{"formula": "GaAl3N4", "sg": "Pm, no. 6", "xc": "PET-OMAD-S (machine-learned potential)", "volume [Å³/atom]": 11}